Simulation summary

Rb2Na3CuAs2 (#194); r2SCAN+rVV10; quadrupole coupling size (Cu): 46.4 MHz; highest NQR line (Cu): 23.2 MHz; field gradient Vzz (As): -1.51 ×10²¹ V/m²; field gradient's asymmetry (As): 0.00; quadrupole coupling size (As): 11.4 MHz; highest NQR line (As): 5.68 MHz
SrRhSi (#129); r2SCAN+rVV10; wavelength (dip in reflectance): 420 nm; reflectance (dip in reflectance): 30 %
UCo5 (#166); r²SCAN (remark: elastically unstable); density: 11.2 g/cm³
Ti4Rh3Pt2 (#12); r²SCAN; states at the Fermi level per eV per atom of its element (Ti 3d): 0.77; states at the Fermi level per eV per atom of its element (Rh 4d): 0.24; states at the Fermi level per eV per atom of its element (Pt 5d): 0.22
KNaFeBr4 (#4); HSE06; sizes of the largest moments within atomic spheres (Fe): 3.53 μB
Ce4Co2Sn5 (#12); r²SCAN; states at the Fermi level: 0.55 per eV per atom
SrAu6Bi2 (Immm); r²SCAN; volume: 24.1 Å³ per atom
Ni4AuGa3 (#123); r²SCAN; electrons per atom (filled shells, Ga 4p): 2.5; band centre from the Fermi level (filled shells, Ga 4p): -4.65 eV
PbBiO2I (lead bismuth oxyiodide) (#63); r²SCAN; quadrupole coupling size (I): 153 MHz; highest NQR line (I): 45.9 MHz
Ba3(VO)2(PO4)4 (#2); r²SCAN; nearest neighbours (P–O): 1.51 Å; nearest neighbours (V–O): 1.61 Å; nearest neighbours (Ba–O): 2.73 Å
CrNi2Pd (#123); r²SCAN; states at the Fermi level per eV per atom of its element (Cr 3d): 1.15; states at the Fermi level per eV per atom of its element (Ni 3d): 0.88; states at the Fermi level per eV per atom of its element (Pd 4d): 0.41
SrMn2P2 (#139); r²SCAN; elastic constant (C11): 134 GPa; elastic constant (C12): 18.8 GPa; elastic constant (C13): 29.4 GPa; elastic constant (C33): 84.9 GPa; elastic constant (C44): 15.8 GPa; elastic constant (C66): 42.1 GPa
LiNbO3 (P4mm); r²SCAN; elastic constant (C11): 285 GPa; elastic constant (C12): 52.9 GPa; elastic constant (C13): 72.3 GPa; elastic constant (C33): 119 GPa; elastic constant (C44): 37.1 GPa; elastic constant (C66): 97.6 GPa
BaCa2RhO5 (#71); HSE06; computed least direct gap: 1.58 eV
TeO2 (tellurium(IV) oxide) (#2); r2SCAN+rVV10 shifted to the HSE06 gap; onset of direct absorption at 1 per μm: 3.89 eV; computed onset above band gap: 0.13 eV; onset of direct absorption at 10 per μm: 4.03 eV; direct absorption at 589 nm: 0.00 per μm; efficiency of an ideal solar cell 0.5 μm thick by direct absorption: 0.1 %
SrCrSeO6 (#5); r2SCAN shifted to the HSE06 gap; refractive index at long wavelengths: 1.98; electronic permittivity: 3.93; refractive index at 589 nm: 2.05; birefringence at long wavelengths: 0.198; birefringence at 589 nm: 0.243; Abbe number: 16
K2MoH7 (#15); r2SCAN shifted to the HSE06 gap; computed onset above band gap: 1.75 eV; onset of direct absorption at 10 per μm: 3.59 eV; direct absorption at 589 nm: 0.00 per μm; efficiency of an ideal solar cell 0.5 μm thick by direct absorption: 0.6 %
TiTaMnRh (#99); r²SCAN; net magnetic moment: 0.00 μB per atom
ErNiP (#194); r²SCAN; electrons per atom (filled shells, Er 5d): 2.2; electrons per atom (filled shells, Ni 3d): 8.9; band centre from the Fermi level (filled shells, Ni 3d): -2.13 eV; electrons per atom (filled shells, P 3p): 3.9; band centre from the Fermi level (filled shells, P 3p): -4.05 eV
Ag5S (Cmmm); r²SCAN; interband ε2 (3 eV): 9.0; interband ε2 (5 eV): 4.9
CsRb3Ag2Sb2 (Pm); r2SCAN+rVV10; nearest neighbours (Ag–Sb): 2.69 Å; nearest neighbours (Rb–Sb): 3.70 Å; nearest neighbours (Rb–Rb): 3.75 Å; nearest neighbours (Cs–Rb): 3.76 Å
CaAg3Zn (#107); r²SCAN; mean Bader basin volume (Ca): 15.1 Å³; mean Bader basin volume (Ag): 23.3 Å³; mean Bader basin volume (Zn): 18.9 Å³
NaCd4P3 (#166); r²SCAN; gap slope with pressure: 14.6 meV/GPa; computed gap slope with log volume: -0.62 eV; computed least direct gap slope with log volume: -0.62 eV; hydrostatic bulk modulus: 42.7 GPa
CsCuCl2F (#69); r2SCAN+rVV10; electron mass (along a): 0.29 m_e; electron mass (along b): 17 m_e